Calculated properties

| Formula | Symmetry | System | Method | Remark | Magnetic moment [μB per atom] |
|---|---|---|---|---|---|
| Fe5Ni7 | C2/m | - | PBEsol+SOC | - | 1.4 |
| rhombohedral HgMnSe2(11-20) surface | R-3m, rhombohedral | 5.0 Å thin film | GGA-PBEsol | - | 0.4 |
| tetragonal CuSO4 (cupric sulfate) | P-42c, tetragonal | (101) surface, 7.9 Å thin film | GGA-PBEsol | doubtful | 0.2 |
| rhombohedral Al3CuNi3(11-20) surface | R3m, rhombohedral | 4.0 Å thin film | DFT-LDA | - | 0.2 |
| Ga5Ir6Ni | - | thin (001)-oriented layer, ~13 Å thick ({110} of the parent cubic lattice), outermost Ga replaced by In | TM | - | 0.1 |
| Hf3Si | - | thin (100)-oriented layer, ~11 Å thick, outermost Hf replaced by Mn | GGA-PBEsol | - | 0.2 |
| tetragonal Ga3MnNi2 | P4/mmm, tetragonal | - | r2SCAN meta-GGA | - | 0.5 |
| monoclinic Ag2Cu3F8 | C2/m, monoclinic | - | PBEsol+U | - | 0.2 |
| tetragonal CCr2GeLaSi | P4mm, tetragonal | - | r2SCAN meta-GGA | - | 0.5 |
| tetragonal AsNiO4(100) surface | I4_1md, tetragonal | 9.3 Å thin film | HSE06 hybrid DFT | - | 0.2 |
| trigonal CuF6LiNa(11-20) surface | P312, trigonal | 5.0 Å thin film | GGA-PBEsol | - | 0.1 |
| rhombohedral MgN2V(10-10) surface | R-3m, rhombohedral | 5.0 Å thin film | r2SCAN+D3(BJ)-ATM | - | 0.2 |
| UPt3 | P63/mmc | (0001) surface, 9.9 Å film | MVS | - | 0.5 |
| MoRu2Co | P-6m2 | (11-20) surface, 8.1 Å film | r2SCAN+rVV10 | - | 0.7 |
| Al2Cr | - | thin (001)-oriented layer, ~12 Å thick, outermost Al replaced by In | r2SCAN meta-GGA | - | 1.1 |
| hexagonal AlCoTi(10-10) surface | P-62m, hexagonal | 8.0 Å thin film | GGA-PBEsol | - | 0.0 |
| Mg4MnPd5 | P4/mmm | (110) surface, 4.3 Å film | GGA-PBEsol | not the ground state | 0.5 |
| monoclinic Co2Cu3 | C2/m, monoclinic | - | HSE06 hybrid DFT | - | 0.8 |
| orthorhombic AuCoK2O4 | Amm2, orthorhombic | - | r2SCAN+rVV10 | - | 0.2 |
| tetragonal Co3MoNi4 | I4/mmm, tetragonal | - | HISS | - | 1.0 |
| monoclinic Co4FeNi8(001) surface | C2/m, monoclinic | 10.1 Å thin film | BEEF-vdW | - | 1.1 |
| tetragonal CoPt5 | P4/mmm, tetragonal | - | GGA-PBEsol | - | 0.5 |
| orthorhombic ordered Hf2Ir2CoNiAl0.5Ga1.5 | Fmm2, orthorhombic | - | r2SCAN meta-GGA | - | 0.2 |
| MnCo3Ga2 | Cmmm | (010) surface, 5.9 Å film | r2SCAN meta-GGA | - | 1.1 |
| orthorhombic CaIrO3 (calcium iridate) | Cmcm, orthorhombic | (110) surface, 6.0 Å thin film | r2SCAN meta-GGA | doubtful | 0.1 |
| rhombohedral FeNiPdPt | R3m, rhombohedral | - | r2SCAN meta-GGA | - | 1.1 |
| rhombohedral MnPdS2(11-20) surface | R-3m, rhombohedral | 6.2 Å thin film | vdW-DF2 | - | 0.8 |
| monoclinic MnS6Ta2 | C2/m, monoclinic | two-dimensional structure, 2 monolayers | SOGGA | - | 0.1 |
| Hf3ZrCr2Mn6 | R3m | - | r2SCAN meta-GGA | doubtful | 0.5 |
| 2H-vanadium(IV) selenide | P6_3/mmc, hexagonal | two-dimensional structure, layer count 1 | HLE17 | - | 0.3 |
| Co5CuGa4 | P4/mmm | - | HSE12s | doubtful: the run may have ended in a false, metastable or unconverged electronic or spin state | 0.8 |
| monoclinic Co4Ir2Pt | C2, monoclinic | - | vdW-DF2 | - | 0.7 |